wurtzite Ga0.75Sc0.25N with In on 16.7% of the cation sites, stress-free, one quasi-random Ga28Sc12In8N48 cell by LDA (remark: not checked against measurements) → unit-cell dimension a 3.293 Å, unit-cell edge c 5.244 Å
slab of Si(111) whose top-layer atoms are each capped with one H, etch step (*Si)3Si(OH) + HF(g) → (*Si)2SiF(OH) + *SiH (HF breaking the Si-Si back bond), 1.15 nm² slab model by r2SCAN+rVV10 → outward dipole moment of the cell at the TS relative to the unreacted surface -0.12 e Å, Hirshfeld charge on the reacting F atom at the transition state -0.21 e, Hirshfeld charge on the reacting H atom at the transition state 0.00 e, change in the slab's outward dipole per simulation cell from the unreacted surface to the products before desorption 0.02 e Å
baddeleyite-type hafnium dioxide, Cu incorporated on the Hf sublattice, total magnetization (μB): 1 for q = 0, 2 for q = -1, metastable minimum for q = -1 by r²SCAN (remark: the same atoms are lower as another defect; a lower electronic state was found; one vibration describes it poorly; from an extrapolated curve; such barriers missed their lab check, and real ones can be far lower) → ΔEb for e⁻ capture (Marcus), initial charge state 0 1.50 eV
alpha-quartz silicon dioxide in No. 154, Na interstitial defect neighboring Ge incorporated on the Si sublattice, charge +1, atom: Ge with 4 O at 1.73 to 1.76 Å, part of the defect by HSE06 ΔSCF on r2SCAN geometries (remark: such values missed their lab check) → Ge 2p core-level binding energy shift relative to substitutional Ge on the Si site in charge state 0 0.97 eV
2H-WS2 (P63/mmc) with Ta on 3.12% of the W sites (5.7×10²⁰ cm⁻³), bulk layered crystal, periodic array of neutral dopants, at the undoped r2SCAN+rVV10 lattice, no spin-orbit coupling by TASK on r2SCAN+rVV10 geometries (remark: the same calculation in HSE06 missed its lab check) → calculated host band gap change from the same number of free holes alone (jellium countercharge, no dopant atoms) 0.004 eV, optical effective mass of the undoped host with the same number of holes in a jellium background 0.740 m0, bare plasma energy of the undoped host with the same number of holes in jellium 1.03 eV
the reaction H2* → 2 H* on Mo(110) precovered with 12.5 CO per nm², 1.12 nm² cell by harmonic transition-state theory on optB88-vdW//rev-vdW-DF2 (remark: the same calculation in rev-vdW-DF2 missed its lab check on clean surfaces' barriers) → lg(k_fwd/s⁻¹) at 200 °C -0.5, lg(k_fwd/s⁻¹) at 300 °C 1.3, lg(k_fwd/s⁻¹) at 400 °C 2.4, log10 of the reverse reaction rate per site in s⁻¹ at unit coverages and 300 °C 4.1, log₁₀ of the reaction probability per gas-surface collision at 300 °C, without blocking by the layer -10.1
an isolated pair of neutral N and Cs atoms, lowest electronic state found, spin-unrestricted by scalar-relativistic r2SCAN → number of spin-up minus spin-down electrons with the atoms 1.2 Å apart 0.00, number of spin-up minus spin-down electrons with the atoms 1.3 Å apart 0.00, number of spin-up minus spin-down electrons with the atoms 1.4 Å apart 0.00, number of spin-up minus spin-down electrons with the atoms 1.5 Å apart 0.00, number of spin-up minus spin-down electrons with the atoms 1.6 Å apart 0.00, number of spin-up minus spin-down electrons with the atoms 1.8 Å apart 0.00
clean Si(001)-2×1, calculated in a cell of four dimers, neutral C atom on Si's site, lateral cell size 1.18 nm² by rev-vdW-DF2//r2SCAN+rVV10 (remark: r2SCAN+rVV10 missed its lab check) → segregation energy from the ninth atomic layer to the top atomic layer (negative if favourable) -0.65 eV, segregation energy from the ninth atomic layer to the second atomic layer (negative if favourable) -0.14 eV, segregation energy from the ninth atomic layer to the third atomic layer (between the dimer rows) (negative if favourable) 0.42 eV, segregation energy from the ninth atomic layer to the third atomic layer (under a dimer row) (negative if favourable) -0.62 eV, segregation energy from the ninth atomic layer to the fourth atomic layer (between the dimer rows) (negative if favourable) 0.34 eV, segregation energy from the ninth atomic layer to the fourth atomic layer (under a dimer row) (negative if favourable) -0.59 eV